Calculated properties

1. gallium nitride, rhenium-on-gallium substitution (Re_Ga), charge +1, spin 1/2, about Cs symmetry, nucleus: Ga with 4 N at 1.92 to 2.00 Å, 3.1 Å from the atom with the most spin, mean of 4 alike: DD-PBE0 on HSE06 geometries ⁶⁹Ga nuclear quadrupole coupling eQV_zz/h 19.7 MHz, net unpaired spin inside the atomic Voronoi polyhedron 0.011 electrons